With r²SCAN+rVV10, we obtain for adsorbed Ti cluster of size n = 5 on Ti(0001) (non-reacted adsorption configuration) (remark: this method missed its lab check; the slab's magnetism may be an artefact; its magnetic state differs between methods) an energy of the heaped or upright form less the flat-lying form of 1.30 eV.
With PBE0-D3(BJ)//ωB97X-D3(BJ), we obtain for the gas-phase reaction of Ir(acac)(CO)2 with BH3 to give IrH(CO)2 and BH2OC(CH3)(CHC(CH3)(O)) by ligand exchange (acac: acetylacetonate) (remark: not checked against measurements) a transition-state enthalpy at 298 K (relative to the separated reactants, singlet path, step 1 of 2) of -27.0 kJ/mol.
Calculations on a tetragonal BaTiO3(001) thin film (space group P4mm) with silver (001) top and bottom electrodes shorted together (17 cation planes thick, ending in TiO2, fcc Ag strained to fit the film, abrupt single-domain model) with spin-polarized r²SCAN+rVV10 on geometries relaxed without spin (remark: the same calculation in r2SCAN+rVV10 missed its lab check; sensitive to the k-mesh; sensitive to spin; carriers spilled into the film in r2SCAN+rVV10, so barriers and fields reflect a pinned band edge, not the interface; includes any change in the interface's bonding) yield a change in the electron barrier on polarization switching (pointing away from the electrode minus toward it) of -0.01 eV.
With ωB97M-V//ωB97X-D3(BJ), we obtain for the gas-phase dissociation Me2C=CH2⁺ → CH3CCH2 + CH3⁺ (parent molecule: isobutene) (remark: not checked against measurements) a dissociation energy at 0 K of 5.05 eV.
Calculations on Pt_Al in AlN (neutral charge state, spin moment 3 μ_B, defect density 1×10²⁰ cm⁻³) with PBEsol (partly with r²SCAN force constants) + T-matrix and Boltzmann transport (remark: the same calculation in r2SCAN missed its lab check; leaves out scattering by the defect's spin or reorientation) yield a mean phonon-defect scattering rate from the mass change alone (2 THz) of 11 ns⁻¹, a mean phonon-defect scattering rate from the mass change alone (3 THz) of 270 ns⁻¹, a mean phonon-defect scattering rate from the mass change alone (4 THz) of 380 ns⁻¹, a mean phonon-defect scattering rate from the mass change alone (6 THz) of 70 ns⁻¹, a mean phonon-defect scattering rate from the mass change alone (8 THz) of 65 ns⁻¹ and a mean phonon-defect scattering rate from the mass change alone (12 THz) of 73 ns⁻¹.
With DFT-r2SCAN, we obtain for slip by 1/6[11-2] on (111) in Cu (space group Fm-3m) a slip vector length of 1.460 Å.
With scalar-relativistic PBE0, we obtain for an isolated neutral He–B atom pair (b = 0 trajectory on the lowest electronic state found, as a function of relative translational energy) (remark: not checked against measurements) a distance of closest approach (at 1000 eV) of 0.0921 Å.
Calculations on Ce-doped o-HfO2 (Pca2₁) at 12.5% of the cation sites, with the dopants layered in successive adjacent cation planes perpendicular to b (Hf28Ce4O64 cell at its equilibrium lattice parameters) with r²SCAN+rVV10 yield a mean static permittivity (at fixed strain) of 24.1, a static permittivity along the long axis a (at fixed strain) of 20.7, a static permittivity along b (at fixed strain) of 25.2 and a static permittivity along the polar axis c (at fixed strain) of 26.4.